PBE run on cubic ordered Cd₀.₇₅Zn₀.₂₅Se in P4̄3m, #215, Au at the Zn position (Au_{Zn}), 1 out of 4 finished: substitution energy E_sub = 2.14 eV
PBEsol run on orthorhombic ordered InP₀.₇₅As₀.₂₅ in Amm2, #38, neutral P vacancy (V_{P}) (site 1 of 2), 32-atom cell, μi = μi(pure element) finished: ΔEf = 2.26 eV